{"compound": "Cu3Au-type Ag3Au", "method": "GGA-PBEsol", "enthalpy of formation [eV/atom]": -0.05}
{"compound": "TiSnS3Se", "space_group": "P3m1", "system": "neutral Ti-on-Sn antisite, 24-atom cell, from the pure elements", "method": "PBE+D3(BJ)", "formation energy [eV]": -2.14}
{"compound": "MgCd5Se5Te", "space_group": "Cm", "system": "substitutional Sb on the Cd site (site 2 of 5), substituted fraction x = 1/15", "method": "SevenNet-0+D3(BJ) (machine-learned potential)", "substitution energy E_sub [eV]": 1.31}
{"compound": "InGaSe2", "space_group": "P-3m1", "method": "PET-OMat-S+D3(BJ) (machine-learned potential)", "incompressibility [GPa]": 30}